DFT results

- pyrite-type PdSe2: HSE06 hybrid DFT density of states within about 0.4 eV of the Fermi level 0.431 states/eV per atom